First-principles data

When N6PaPu2Sr3 (#12) is calculated with r²SCAN, the states at Fermi level with spin-orbit coupling is 0.46 per eV per atom.
When C12H16ClN (P21) is calculated with r²SCAN+rVV10 shifted to the HSE06 gap, the refractive index at long wavelengths is 1.66, the electronic permittivity is 2.76, the refractive index at 589 nm is 1.69, the birefringence at long wavelengths is 0.197, the birefringence at 589 nm is 0.218 and the Abbe number is 32.
We ran r²SCAN on Y2AgGa3 (Cm) and found that its magnetisation is 0.048 T and its spin polarisation at Fermi level is 33 %.
We ran r²SCAN on CaCs3O8V2 (#12) and found that its volume is 19.5 Å³ per atom.